DFT results

[GGA-PBEsol] Ti6SnBi2 (space group No. 189), constrained to the Zr6SnBi2 lattice: calculated bandgap = 0.00 eV
[GGA-PBEsol] L12 TiPd3 (space group No. 221), +2.4% (111) biaxial strain, out-of-plane dimension fixed (remark: without LO-TO splitting): highest-frequency Γ mode without LO–TO splitting = 202 cm⁻¹
[N12] RuTeCl (space group P-1), P-1 order with 62% unlike pairs (remark: doubtful: it includes the strain energy of another functional's geometry): E_f = -0.16 eV atom⁻¹
[GGA-PBEsol] LuNi2 Laves phase (space group Fd-3m), on the lattice of PuNi2: net spin moment = 0.00 μB/atom
[PET-MAD-S 1.6 (machine-learned potential)] WRh3 (space group Pm-3m): E_f = -0.23 eV atom⁻¹
[r²SCAN] half-Heusler YNiBi (space group No. 216), -2% isotropic strain within the (001) plane: cell volume per atom = 21.7 Å³/atom
[PET-OMAD-S (machine-learned potential)] Na3Ag3As2 (space group No. 166), uniaxial strain ε = +3.6% along [1-100]: strain energy = 2.873 meV atom⁻¹, applied uniaxial stress (σ > 0 for tension) = 1.103 GPa
[GGA-PBEsol] CeIrCoSi2 (space group No. 22): E_f = -0.93 eV atom⁻¹
[DFT-LDA] SnC (space group P63mc), -1.6% uniaxial strain along [11-20]: me* = 0.10 m_0
[PET-OMat-S (machine-learned potential)] Nb2AlC MAX phase (space group P63/mmc), +3.6% shear strain between [1-100] and [11-20]: strain energy = 6.189 meV atom⁻¹, τ = 3.757 GPa
[DFT-LDA] Mg4Pt3Hg (space group No. 123): calculated bandgap = 0.00 eV
[r2SCAN+D3(BJ)] Br (elemental bromine) (space group No. 14): Voigt–Reuss–Hill shear modulus = 6.73 GPa, Hill-averaged Young's modulus = 17.02 GPa, isotropic Poisson ratio (VRH) = 0.264
[HSE06+D3(BJ)] CuS2TaO7 (space group Cmcm): strong-absorption onset (α = 10 μm⁻¹) = 5.356 eV, optical reflectance for 589 nm light = 11.67 %, refractive index at 589 nm = 2.038, optical constant k at λ = 589 nm = 0.000, refractive index at 193 nm = 2.732, optical constant k at λ = 193 nm = 0.454
[GGA-PBEsol] CrCo2PdN (space group No. 123): density of states within about 0.2 eV of the Fermi energy = 1.131 states/eV per atom, DOS spin polarization near EF = 4.83 %, largest local spin magnetic moment μ_spin = 1.686 μB
[PET-OMat-S (machine-learned potential)] V2Ni (space group No. 139): cell volume per atom = 12.7 Å³/atom
[DFT-LDA] Ge3NbO8 (space group Cmmm): calculated bandgap = 0.00 eV